Calculated properties

When orthorhombic Ca3Pd5Zn6 (space group Pmmn, No. 59) is calculated with r²SCAN, the nearest neighbours (Pd–Zn) is 2.55 Å and the nearest neighbours (Ca–Pd) is 2.99 Å.

When rhombohedral Sr3Pd7Sn2 (space group R-3m, No. 166) is calculated with r²SCAN, the nearest neighbours (Pd–Sn) is 2.67 Å, the nearest neighbours (Pd–Pd) is 2.77 Å, the nearest neighbours (Sr–Pd) is 3.28 Å and the nearest neighbours (Sr–Sn) is 3.35 Å.

When SrPd11Si (space group C2/m) is calculated with r²SCAN, the nearest neighbours (Pd–Si) is 2.35 Å, the nearest neighbours (Pd–Pd) is 2.59 Å and the nearest neighbours (Sr–Pd) is 3.22 Å.

We ran r2SCAN+rVV10 on rhombohedral Cs6SBr4 (space group R-3c, No. 167) and found that its nearest neighbours (Cs–S) is 3.22 Å and its nearest neighbours (Cs–Br) is 3.62 Å.

When tetragonal Y4ScIn5 (space group P4/mmm, No. 123) is calculated with r²SCAN, the nearest neighbours (Sc–In) is 3.08 Å and the nearest neighbours (Y–In) is 3.25 Å.

We ran r²SCAN on orthorhombic Eu2NiRhIn4 (space group Amm2, No. 38) and found that its nearest neighbours (Ni–In) is 2.69 Å, its nearest neighbours (Rh–In) is 2.78 Å, its nearest neighbours (Eu–Rh) is 2.89 Å and its nearest neighbours (Eu–Ni) is 2.90 Å.

When CsLuTe2 (space group P63/mmc) is calculated with r2SCAN+rVV10, the nearest neighbours (Lu–Te) is 3.05 Å and the nearest neighbours (Cs–Te) is 3.75 Å.

We ran r2SCAN+rVV10 on rhombohedral Tl2RaO2 (space group R-3m, No. 166) and found that its nearest neighbours (Tl–O) is 2.63 Å and its nearest neighbours (Ra–O) is 2.75 Å.

When Mg3Te4O11 (space group P-1) is calculated with r²SCAN, the nearest neighbours (Te–O) is 1.87 Å and the nearest neighbours (Mg–O) is 1.97 Å.

We ran r²SCAN on tetragonal CdZrWO6 (space group P4_2nm, No. 102) and found that its nearest neighbours (W–O) is 1.91 Å, its nearest neighbours (Zr–O) is 2.08 Å and its nearest neighbours (Cd–O) is 2.22 Å.

We ran r²SCAN on monoclinic V5Fe2 (space group C2/m, No. 12) and found that its nearest neighbours (V–Fe) is 2.52 Å.

We ran r²SCAN on monoclinic K3SrPu2O9 (space group Cm, No. 8) and found that its nearest neighbours (Pu–O) is 1.91 Å, its nearest neighbours (Sr–O) is 2.38 Å and its nearest neighbours (K–O) is 2.81 Å.

When rhombohedral Sc8CSe4S3 (space group R-3m, No. 166) is calculated with r²SCAN, the nearest neighbours (Sc–C) is 2.34 Å, the nearest neighbours (Sc–S) is 2.55 Å and the nearest neighbours (Sc–Se) is 2.72 Å.

When orthorhombic CsRb2RuF6 (space group Pmmn, No. 59) is calculated with r²SCAN, the nearest neighbours (Ru–F) is 1.99 Å, the nearest neighbours (Rb–F) is 2.76 Å and the nearest neighbours (Cs–F) is 2.87 Å.

We ran r²SCAN on Heusler Co2FeGa and found that its nearest neighbours (Co–Fe) is 2.46 Å and its nearest neighbours (Co–Ga) is 2.46 Å.

When orthorhombic K3ClF2 (space group Immm, No. 71) is calculated with r2SCAN+rVV10, the nearest neighbours (K–F) is 2.52 Å and the nearest neighbours (K–Cl) is 3.27 Å.

When monoclinic Rb2VBrCl6 (space group C2, No. 5) is calculated with r2SCAN+rVV10, the nearest neighbours (V–Cl) is 2.31 Å, the nearest neighbours (Br–Cl) is 2.42 Å and the nearest neighbours (Rb–Cl) is 3.29 Å.

We ran r2SCAN+rVV10 on orthorhombic Na3GaBr4 (space group Cmmm, No. 65) and found that its nearest neighbours (Na–Br) is 2.93 Å and its nearest neighbours (Ga–Br) is 3.07 Å.

We ran r²SCAN on orthorhombic CoNi5Pd12 (space group Cmmm, No. 65) and found that its nearest neighbours (Ni–Pd) is 2.57 Å and its nearest neighbours (Co–Pd) is 2.59 Å.

When cubic Ag2AuGe (space group F-43m, No. 216) is calculated with r²SCAN, the nearest neighbours (Ag–Ag) is 2.84 Å, the nearest neighbours (Ag–Au) is 2.84 Å and the nearest neighbours (Ag–Ge) is 2.84 Å.

When YZr5 (space group P-62m) is calculated with r²SCAN, the nearest neighbours (Zr–Zr) is 3.19 Å and the nearest neighbours (Y–Zr) is 3.29 Å.

We ran r2SCAN+U on monoclinic AgMn2SnCl8 (space group P2/m, No. 10) and found that its nearest neighbours (Mn–Cl) is 2.49 Å, its nearest neighbours (Sn–Cl) is 2.61 Å and its nearest neighbours (Ag–Cl) is 2.71 Å.

We ran r²SCAN on CaLa2YFe (space group P4/mmm) and found that its nearest neighbours (La–Fe) is 2.72 Å, its nearest neighbours (Y–Fe) is 2.84 Å and its nearest neighbours (Ca–Y) is 3.85 Å.

We ran r2SCAN+rVV10 on monoclinic CaAgBr4 (space group P2_1/c, No. 14) and found that its nearest neighbours (Ag–Br) is 2.60 Å and its nearest neighbours (Ca–Br) is 2.85 Å.

When Nb2IrAu (space group P4/mmm) is calculated with r²SCAN, the nearest neighbours (Nb–Ir) is 2.78 Å and the nearest neighbours (Au–Au) is 2.84 Å.

When orthorhombic BaCuSn2 (space group Cmmm, No. 65) is calculated with r²SCAN, the nearest neighbours (Cu–Sn) is 2.63 Å and the nearest neighbours (Ba–Sn) is 3.59 Å.

When trigonal Y3RhCu2 (space group P-3m1, No. 164) is calculated with r²SCAN, the nearest neighbours (Y–Cu) is 2.97 Å and the nearest neighbours (Y–Rh) is 2.97 Å.

When tetragonal Ca5In4Sn (space group P4/mmm, No. 123) is calculated with r²SCAN, the nearest neighbours (Ca–In) is 3.29 Å and the nearest neighbours (Ca–Sn) is 3.32 Å.

We ran r²SCAN on rhombohedral BaSrCa2In4 (space group R-3m, No. 166) and found that its nearest neighbours (Sr–In) is 3.40 Å, its nearest neighbours (Ca–In) is 3.41 Å and its nearest neighbours (Ba–In) is 3.50 Å.

We ran r2SCAN+rVV10 on triclinic C13H16AgClN2 (space group P-1, No. 2) and found that its nearest neighbours (C–H) is 1.07 Å, its nearest neighbours (C–C) is 1.35 Å, its nearest neighbours (C–N) is 1.35 Å, its nearest neighbours (Ag–C) is 2.07 Å and its nearest neighbours (Ag–Cl) is 2.41 Å.

When rhombohedral Mg3Cd(CO3)4 (space group R32, No. 155) is calculated with r²SCAN, the nearest neighbours (C–O) is 1.28 Å, the nearest neighbours (Mg–O) is 2.04 Å and the nearest neighbours (Cd–O) is 2.37 Å.

When CaCu6Sn2 (space group P4/mmm) is calculated with r²SCAN, the nearest neighbours (Cu–Cu) is 2.50 Å, the nearest neighbours (Cu–Sn) is 2.59 Å and the nearest neighbours (Ca–Sn) is 3.34 Å.